Crystal & Space group & Case & Theory & Remark & Result \\
\hline
Al2PAs & Pmn21 & (100) surface, 5.9 Å film & PBEsol+D3(BJ) & - & ionization energy 5.6 eV \\
RbGdO2 & R-3m & - & MS1 & - & net magnetic moment μ 1.8 μ_B/atom \\
AuAg3 & I4/mmm & neutral N interstitial, 32-atom cell & mBEEF & doubtful & density of states N(E) averaged over approximately E$_{F}$ ± 0.4 eV 0.304 states/eV per atom \\
K$_{2}$NbRuO$_{6}$ & Fm-3m, #225 & neutral H in an interstitial position (H$_\text{i}$), 40-atom cell & r2SCAN+SOC & - & density of states N(E) averaged over approximately E$_{F}$ ± 0.4 eV 0.460 states/eV per atom \\